Computed values

Formula; Space group; Case; Theory; E_surf of the energetically most favourable (10−1) termination [J m-2]
PbCuF6; P-1; face: (1 0 -1); r2SCAN+rVV10; 0.39